Computed values

CdZnCl4, sheet, +2.4% biaxial strain in its plane | MACE-MPA-0 (machine-learned potential) (remark: without LO-TO splitting) | highest zone-center phonon: 222 cm⁻¹
Cu5Pt in C2/m, no. 12, uniaxial strain ∥ [001]: +1%, transverse dimensions constant | WC | density of states within about 0.2 eV of the Fermi level: 0.316 states/eV per atom | energy relative to the unstrained cell: 1.192 meV/atom | uniaxial stress, positive in tension: 2.902 GPa
Tc2ThSi2 in I4/mmm, no. 139, ε_biax = -1.6% in the (001) plane | SevenNet-l3i5 (machine-learned potential) (remark: without LO-TO splitting) | highest zone-center phonon: 337 cm⁻¹
rock salt titanium mononitride | SCAN | density of states within about 0.2 eV of the Fermi level: 0.413 states/eV per atom | mean Fermi velocity: 7.252 10⁵ m/s
wurtzite aluminum nitride in P63mc, no. 186 | PBE | mean electronic relative permittivity: 4.474 | long-wavelength refractive index (mean over directions): 2.115 | birefringence (extraordinary less ordinary index): 0.052; vs lab value: electronic permittivity = 4.6, refractive index = 2.15 (at 413.3 nm)
SMoO6 in P4/mmm | PBEsol (remark: doubtful: it includes the strain energy of another functional's geometry) | formation energy: -1.03 eV per atom
O2-type LCO, ε_biax = -2.25% in the (0001) plane | GW (G0W0@PBE) | calculated smallest direct gap: 2.248 eV
ordered Cd0.375Zn0.625 in Pmm2, no. 25, pressurized to 9 GPa | AM05 | density of states within about 0.2 eV of the Fermi level: 0.232 states/eV per atom
In2GaAlAs4 in Pmm2 | PBE | density: 4.911 g/cm³ | mean distance to the nearest neighbour: 2.545 Å | lattice constant a: 4.211 Å | lattice constant b: 8.422 Å | lattice constant c: 5.970 Å | mean distance from the As site to its 4 nearest neighbours: 2.583 Å
AlGa5P6 in P31m, no. 157 | PBEsol | volume: 20.1 Å³ per atom
WTiN in Pmn21 | PBEsol | density: 11.48 g/cm³ | mean distance to the nearest neighbour: 2.059 Å | lattice constant a: 2.922 Å | lattice constant b: 5.195 Å | lattice constant c: 4.681 Å | mean distance from the W site to its 3 nearest neighbours: 2.103 Å
ordered Sn0.5Si4.5C in P3, no. 143, ε_biax = -2% in the (0001) plane | PBE | electron effective mass: 0.32 electron masses
BaCaZr2O6 in Imm2, -1.5% uniaxial strain along [100] | PBE | energy relative to the unstrained cell: 2.237 meV/atom | uniaxial stress, positive in tension: -3.181 GPa
B1 rubidium bromide | PBE0@PBE | calculated smallest direct gap: 6.256 eV; vs lab value: band gap = 7.7 eV (single crystal)
CuAu-ordered GaP0.5As0.5 in P-4m2, no. 115, ε_biax = -1% in the (100) plane | PBE (remark: without LO-TO splitting) | highest zone-center phonon: 340 cm⁻¹
Nb2TaP3 in Amm2, no. 38 | PBEsol | formation energy: -1.07 eV per atom
HgCaOS in P63mc, no. 186, ε_biax = -1.6% in the (0001) plane | LDA | energy relative to the unstrained cell: 3.695 meV/atom | mean in-plane stress, positive in tension: -1.966 GPa
Ni6PtFe in Fm-3m, no. 225 | LDA | density of states within about 0.2 eV of the Fermi level: 1.170 states/eV per atom | spin polarisation near the Fermi level: -66.08 % | largest spin moment on one atom: 2.866 μB
Ge3Si2C in P3m1, no. 156, ε_biax = +2% in the (11-20) plane | GFN1-xTB (tight binding) | volume: 20.1 Å³ per atom
Sn2Sc2Ca in P4mm, no. 99 | r²SCAN (remark: doubtful: it includes the strain energy of another functional's geometry) | formation energy: -0.37 eV per atom
Zn2PBr, two-dimensional (2D) nanosheet | PBE0@PBE (remark: doubtful) | electron affinity: 2.94 eV
ZnMgSSe in P3m1, no. 156, pressurized to 1.5 GPa | r²SCAN | calculated band gap: 2.59 eV
Ga2PN in P-4m2 | PBE | shear modulus (Hill average): 64.94 GPa | Young's modulus (Hill average): 161.9 GPa | elastic constant C11: 206.3 GPa | elastic constant C12: 39.19 GPa | elastic constant C13: 76.18 GPa | elastic constant C33: 161.3 GPa
WNbS4 in P-3m1, no. 164, ε_biax = -0.75% in the (0001) plane | PBE+D3(BJ) | volume: 17.8 Å³ per atom
MnFePt in I4mm | vdW-DF-cx | magnetic moment: 0.00 μB per atom
perovskite FeTiO3 in Pnma, no. 62, ε_biax = +1% in the (100) plane | PBEsol (remark: not the ground state) | largest spin moment on one atom: 3.579 μB | energy relative to the unstrained cell: 1.534 meV/atom | mean in-plane stress, positive in tension: 2.651 GPa; vs lab value: unstrained FeTiO3 (R-3): ordered moment = 4 μB (for Fe, approximate, neutron diffraction)
Pd3Co3FeMn in Pmmm, no. 47 | PW91 | density of states within about 0.2 eV of the Fermi level: 1.131 states/eV per atom | spin polarisation near the Fermi level: -17.06 % | largest spin moment on one atom: 2.997 μB
FeCoB2 in P21/m | PBEsol | formation energy: -0.45 eV per atom
L10 PtZn in P4/mmm, +2% biaxial strain in the (001) plane | PBE | lowest optical phonon at the zone centre (negative if imaginary): 152.8 cm⁻¹
NiAs-type chromium monotelluride, under +3.6% shear between [1-100] and [0001] | PBE | mean distance to the nearest neighbour: 2.807 Å | shortest distance from Te to its first shell of neighbours: 2.802 Å | longest distance from Te to its first shell of neighbours: 2.896 Å
BiFeSrBaO6 in F-43m, no. 216, +1% uniaxial deformation along [110] | PBEsol (remark: not the ground state) | largest spin moment on one atom: 2.274 μB | energy relative to the unstrained cell: -0.555 meV/atom | uniaxial stress, positive in tension: 0.035 GPa
molybdenum(VI) oxide-II in P21/m, no. 11 | LDA | energy relative to the Cmcm structure: -9.51 meV/atom